First-principles data

* CoCp(CO)2 adsorbed on bare Rh(111), coverage 1.01 per nm², reacted: split into CoC6H5O (on Rh) and CO (on Rh), 1 Co-C bond opened: vdW-DF2 (remark: the same calculation in r2SCAN+rVV10 missed its lab check; other products may be lower) energy change on reactive adsorption of the gas-phase molecule (negative if exothermic) -1.99 eV